DFT results

tetragonal AgCu2Cl3(100) (space group I-4m2) (t_film = 5.7 Å) was studied in GLLB-SC, where its calculated E_g^dir equals 2.871 eV.
In the lab, bulk ZrS2 (phase not stated) shows a band gap of 1.68 eV (indirect). The (100) surface of ZrS2 (space group Pca21) (6.4 Å film) was studied in optB88-vdW, where its calculated band gap E_g equals 1.2 eV.
Within MACE-MPA-0 (machine-learned potential), cubic ZnPb(110) (space group Pm-3m) (t_film = 12.9 Å) is found to have a surface energy σ of 0.3 J/m².
Within PBE, rhombohedral Pd4Te3S5 (space group R3) (remark: doubtful: the cell and its end members may not have kept one structure) is found to have a formation energy referenced to the Pa-3 phases of PdTe2 and PdS2 of 57.11 meV atom⁻¹.
Within PBE, the (001) surface of C54 TiSi2 (space group Fddd) (10.6 Å film) (remark: doubtful: it includes the strain energy of another functional's geometry) is found to have a surface energy σ of 1.9 J/m².
The (010) surface of AlNbO4 (space group Pnc2) (9.2 Å film) was studied in LDA, where its calculated band gap E_g equals 2.7 eV.
Within PBEsol, a neutral V_Ga center in trigonal In2GaAlO4 (space group P-3m1) (32-atom supercell, elemental reference states) (remark: doubtful) is found to have a formation energy of 8.0 eV.
A Sb_Ru center in 4H-BaRuO3 (1 in every 8 substituted) was studied in PBEsol, where its length of lattice vector a equals 5.700 Å, its c lattice constant equals 9.542 Å, its average bond length at the dopant site (6 nearest neighbors) equals 2.001 Å and its change in cell volume per atom equals 1.998 %.
TiNbSi4 (space group F222) was studied in LDA (remark: doubtful: it includes the strain energy of another functional's geometry), where its E_f equals -0.7 eV atom⁻¹.
Within PBEsol, orthorhombic GeSi3(100) (space group Fmm2) (H-capped slab of thickness 9.7 Å) is found to have a surface formation energy with respect to the bulk and H2 molecules of 0.245 J/m².
Within PBE, a sheet of Sc2Sb2Se3Te3 (remark: doubtful) is found to have an E_vac − E_CBM of 4.6 eV.
When bulk InN (zincblende, F-43m) is measured, the band gap is 0.61 eV (direct). Within HSEsol, the (110) surface of InN (space group F-43m) (7.1 Å film) is found to have a calculated E_g^dir of 1.309 eV.
Within r2SCAN, InAlPSb (space group Pmm2) is found to have a maximum zone-centre phonon frequency ω_max of the modelled cell of 398.3 cm-1.
Within PBEsol, Al substituting for Ni in BaNiS2 (space group P4/nmm) (25% Al) is found to have a length of lattice vector a of 4.403 Å, a c lattice constant of 8.810 Å, an average bond length at the dopant site (5 nearest neighbors) of 2.348 Å and a change in cell volume per atom of 3.523 %.
Within PBE, rhombohedral In3Al2As2Sb3(11-20) (space group R3m) (t_film = 8.9 Å) is found to have a mean distance to the closest neighbouring atom of 2.657 Å, a geometric slab thickness excluding atomic radii of 7.825 Å and a min. internuclear distance of 2.450 Å.
Within PBE, trigonal Cr4Mo3WN8 (space group P-3m1) (remark: doubtful) is found to have a calculated band gap E_g of 0.0 eV.
Within r2SCAN, monoclinic Si4GeC2Sn (space group Cm) is found to have a calculated band gap E_g of 0.0 eV.
Within PBEsol, monoclinic FeNi2 (space group P2/m) is found to have a volume per atom of 11 A^3/atom.
A Sr_Sc center in double perovskite Ba2ScNbO6 (1 in every 4 substituted) was studied in r2SCAN, where its total magnetization of the cell equals 1 μB and its max. atomic spin moment m_s equals 0.178 μB.
The (001) surface of SrCuO2 (space group Cmcm) (7.8 Å film) was studied in PBE+D3(BJ), where its IP equals 3.9 eV.
Within PBEsol, a neutral V_Mg center (site 1 of 2) in trigonal Mg2Pb3SnS6 (space group P3m1) (36-atom supercell, elemental reference states) is found to have a formation energy of 3.0 eV.
A sheet of CoC2N2S2 (space group C2/m) (3 layers) was studied in rVV10, where its mean distance to the closest neighbouring atom equals 1.410 Å, its z_max − z_min of the atomic positions equals 14.47 Å and its average spacing between neighboring layers equals 5.719 Å.
B substituting for N (next to 6 Zr) in Hf2Zr2CN3 (space group R3m) (1 in 12) was studied in PBEsol, where its DOS near E_F (about ±0.4 eV) equals 0.275 states/eV per atom.
Within PBEsol, orthorhombic InAlN2 (space group Pmn2_1) is found to have a volume per atom of 13 A^3/atom.
cubic Co3RuSi8 (space group Pm-3m) was studied in PBEsol, where its DOS near E_F (about ±0.4 eV) equals 0.460 states/eV per atom.
A neutral V_Ge center (site 1 of 4) in monoclinic Ge2SiN4 (space group Pm) (42-atom supercell, elemental reference states) was studied in SevenNet-0 (machine-learned potential), where its formation energy equals 8.5 eV.
Within PBEsol, MnP-type NiSi(001) (t_film = 11.0 Å) is found to have a surface energy σ of 2.1 J/m².
A neutral V_Nb center (site 2 of 2) in hexagonal TaNb3N4 (space group P-6m2) (32-site supercell) was studied in optB88-vdW, where its DOS near E_F (about ±0.4 eV) equals 0.260 states/eV per atom.
Within PBEsol, orthorhombic SnSiO4(010) (space group Cmmm) (t_film = 12.9 Å) is found to have an E_vac − E_CBM of 5.8 eV.
orthorhombic WMnCo2P2(100) (space group Pmn2_1) (t_film = 7.1 Å) was studied in r2SCAN, where its DOS near E_F (about ±0.2 eV) equals 0.691 states/eV per atom, its spin polarization around the Fermi energy equals -13.16 % and its max. atomic spin moment m_s equals 3.408 μB.
Within LAK, a sheet of In4Te2SeS (remark: doubtful: it includes the strain energy of another functional's geometry) is found to have an alloy formation energy referenced to the corresponding In4Se3S and In4Te3S sheets of 0.013 meV atom⁻¹.
The (11-20) surface of MgCdZn2S4 (space group P3m1) (3.9 Å film) was studied in revPBE, where its E_vac − E_CBM equals 3.1 eV.